elementary step CH$_{3}$CH$_{2}$C* + * → CH$_{3}$CHC* + H* on Mo(321) / harmonic transition-state theory on RPBE//rev-vdW-DF2 / log10 of the forward rate constant in s⁻¹ at 200 °C 11.1 / log10 of the forward rate constant in s⁻¹ at 300 °C 11.4 / log10 of the forward rate constant in s⁻¹ at 400 °C 11.7 / common logarithm of the rate constant of the back reaction in s⁻¹ per site, at 300 °C and unit coverages 7.1
amorphous HfO$_{2}$ with 6.7×10¹⁴ OH/cm², reaction C6H13S* → C6H12 + S* + H* at a full inhibitor layer of hexanethiol (bound by HexSH + OH* → C6H13S* + H2O; 4.2 per nm²), 1.19 nm² supercell / transition-state theory on optB88-vdW//r2SCAN+rVV10 (remark: r2SCAN+rVV10 missed its lab check on layers' densities and losses; one patch of a glass that a learned potential made; the loss may only thin the layer; with estimated vibrations) / log10 of net reaction events per site per second at 150 °C, disregarding competing reactions -10.6 / log10 of net reaction events per site per second at 250 °C, disregarding competing reactions -6.1 / log10 of net reaction events per site per second at 350 °C, disregarding competing reactions -3.0 / log10 of net reaction events per site per second at 450 °C, disregarding competing reactions -0.8
clean (110) surface of tungsten, bis(ethylbenzene)molybdenum adsorbed on a full inhibitor layer of acetylacetone (enol) (bound by Hacac → C5H7O2* + ½ H2; 2.7 per nm²), 1.48 nm² supercell / rev-vdW-DF2//r2SCAN+rVV10 (remark: not checked against measurements) / energy of molecular adsorption, with negative values meaning bound -0.65 eV
single F-for-O substitution in amorphous-phase InGaZnO$_{4}$, O site, originally CN = 3 with r(O–Ga) = 1.83, 1.85 Å and r(O–Zn) = 1.96 Å, E$_{C}$ − E$_{F}$ = 0, w.r.t. ½F$_{2}$ and ½O$_{2}$ / HSE06 (relaxed in HSE06) (remark: a learned potential made the glass; not checked against measurements; one site in one model) / energy required to form the defect in charge state +1 -0.18 eV
non-crystalline silicon oxycarbide containing 9 atom % C but no H (simulation cell Si$_{42}$C$_{10}$O$_{64}$), one NO molecule / rev-vdW-DF2 on r2SCAN+rVV10 geometries (remark: not checked against measurements; the glass is a bond-switching model; the search can miss sites where the gas takes an electron or reacts; in some cells what the saddle joins is unconfirmed, or the top is approximate, as no saddle converged, or the barrier is only a lower bound for its path) / gas permeation barrier, taken as the maximum insertion energy along the easiest path through the glass with respect to the free gas (median of 5 supercells) 0.44 eV / energy barrier for diffusion along the easiest path through the glass (highest point minus lowest-energy site, median of 5 supercells) 0.79 eV
the gas-phase dissociative ionization e⁻ + WO2Et2 → WO2Et⁺ + C2H5 + 2 e⁻ / PBE0-D3(BJ)//ωB97X-D3(BJ) (remark: not checked against measurements) / 0 K thermochemical threshold energy 11.39 eV
BH3 adsorbed on Ru(0001), with a quarter layer of O in hcp hollows (2×2), coverage 0.99 per nm², intact / r2SCAN+rVV10 (remark: not checked against measurements; at best metastable, as a reacted form is lower in r2SCAN+rVV10) / binding energy relative to ½ B$_{2}$H$_{6}$ (negative = more stable than ½ B$_{2}$H$_{6}$) -1.32 eV
Si-I, C$_{\mathrm{i}}$–H$_{\mathrm{i}}$ pair, total magnetization (μB): 0 for q = +1, 1 for q = 0 / HISS (remark: such values missed their lab check) / relaxation energy in charge state +1, from the equilibrium geometry of charge state 0 0.21 eV / dimensionless Huang–Rhys coupling constant S for the defect relaxing in charge state +1 from its charge 0 geometry 8.8 / effective phonon energy at charge +1, +1/0 configuration coordinate 23 meV / relaxation energy in charge state 0, from the equilibrium geometry of charge state +1 0.09 eV / dimensionless Huang–Rhys coupling constant S for the defect relaxing in charge state 0 from its charge +1 geometry 4.3 / effective phonon energy at charge 0, +1/0 configuration coordinate 21 meV